Simulation summary

Calculations on KNaPo in P4/nmm with DFT (PBEsol) (remark: without LO-TO splitting) yield a maximum zone-center phonon frequency (no LO-TO splitting) of 177 cm-1.

Calculations on Hf$_{3}$Mn$_{2}$Co$_{2}$ in C2/m with SevenNet-0 (machine-learned potential) (remark: without LO-TO splitting) yield a maximum zone-center phonon frequency (no LO-TO splitting) of 240 cm-1.

With DFT (PBEsol), we obtain for VSiP in P4/nmm (remark: without LO-TO splitting) a maximum zone-center phonon frequency (no LO-TO splitting) of 554 cm-1.

With DFT (PBEsol), we obtain for BaPb$_{2}$Ta$_{2}$O$_{8}$ in R3m (remark: without LO-TO splitting) a maximum zone-center phonon frequency (no LO-TO splitting) of 894 cm-1.

With SevenNet-0 (machine-learned potential), we obtain for ordered Rb$_{0.8}$Cs$_{0.2}$H in R-3m (remark: without LO-TO splitting) a maximum zone-center phonon frequency (no LO-TO splitting) of 523 cm-1.

With DFT (r2SCAN), we obtain for an isolated sheet of AlSe (biaxial strain ε$_{∥}$ = +2%) (remark: without LO-TO splitting) a maximum zone-center phonon frequency (no LO-TO splitting) of 452 cm-1.

Calculations on K$_{2}$LiSb in Cmcm with PET-MAD-S 1.6 (machine-learned potential) (remark: without LO-TO splitting) yield a maximum zone-center phonon frequency (no LO-TO splitting) of 457 cm-1.

Calculations on BaNi$_{2}$Ga$_{5}$ in Immm with SevenNet-0 (machine-learned potential) (remark: without LO-TO splitting) yield a maximum zone-center phonon frequency (no LO-TO splitting) of 275 cm-1.

With MACE-MPA-0 (machine-learned potential), we obtain for Sc$_{2}$Cd in I4/mmm (remark: without LO-TO splitting) a maximum zone-center phonon frequency (no LO-TO splitting) of 179 cm-1.

With vdW-DF3-opt2, we obtain for SrCa$_{2}$N$_{2}$ in P-3m1 (remark: without LO-TO splitting) a maximum zone-center phonon frequency (no LO-TO splitting) of 394 cm-1.

Calculations on AuNi$_{2}$InSb in P3m1 with hybrid DFT (HSE06) (remark: without LO-TO splitting) yield a maximum zone-center phonon frequency (no LO-TO splitting) of 238 cm-1.

Calculations on C$_{4}$H$_{10}$N$_{2}$S$_{4}$ in P2$_{1}$/c (under 2 GPa) with r2SCAN+D3(BJ) (remark: without LO-TO splitting) yield a maximum zone-center phonon frequency (no LO-TO splitting) of 3425 cm-1.